Calculated properties

## RuTaO4 (ruthenium tantalum oxide) [I41md, no. 109], bands: r2scan, kelvin: 600
r2SCAN+DMFT on the frontier bands at 600 K, paramagnetic results
screened local moment along a single axis in paramagnetic frontier-band DMFT: 0.9 Bohr magnetons

## Na3B3Te2O12 [Ia-3d, no. 230]
r2SCAN meta-GGA results
E_f: -1.8 eV per atom